According to r2SCAN+D3(BJ), C6H10N2O4 (Ibam) has a calculated band gap of 1.63 eV.
At the DFT-r2SCAN level, Ti$_{7}$Rh (Fm$\bar{3}$m) shows a volume of 16.6 Å³ per atom.